First-principles data

- low-density amorphous structure of InGaZnO4 at 5.53 grams per cubic centimetre, Ga atom (bonded to 4 O at 1.83 to 1.88 Å), defect-free quenched configuration #8: r²SCAN (remark: such values missed their lab check; a learned potential made the glass) quadrupole coupling C_Q of ⁷¹Ga -10.6 MHz, field-gradient asymmetry η 0.64